Computed values

Ca2Pd5InAl2 in P4/mbm by r2SCAN meta-GGA => mean Bader basin volume V_Bader of Ca 13.3 Å^3, mean Bader basin volume V_Bader of Pd 24.3 Å^3, mean Bader basin volume V_Bader of In 18.9 Å^3, mean Bader basin volume V_Bader of Al 7.5 Å^3
CsK(SH)2 in Pm by r2SCAN+rVV10 => mean Bader basin volume V_Bader of Cs 37.7 Å^3, mean Bader basin volume V_Bader of K 24.7 Å^3, mean Bader basin volume V_Bader of H 7.9 Å^3, mean Bader basin volume V_Bader of S 39.9 Å^3